Calculated properties

| crystal | symmetry | system | theory | result |
|---|---|---|---|---|
| Bi₂S₂Te | R3m, no. 160 | 2D form, 2-layer-thick film | sX-LDA | calculated Eg 0.56 eV |
| InAs (indium arsenide) | - | neutral antisite In on the As sublattice (In_As), supercell of 32 atoms, under arsenic-rich conditions | MACE-MPA-0 (machine-learned potential) | formation energy E_f 1.93 eV |
| Nb₈Sn₃AuC₄ | Imm2, no. 44 | - | PBEsol | D(E) averaged from about 0.4 eV below to about 0.4 eV above EF 0.499 states/eV per atom; maximum zone-centre phonon frequency ω_max of the modelled cell 657.2 cm⁻¹ |
| (101) Nb₄Ir₅Zn surface | P4/mmm, no. 123 | slab thickness = 8.5 Å | r²SCAN+SOC | D(E) averaged from about 0.2 eV below to about 0.2 eV above EF 0.874 states/eV per atom |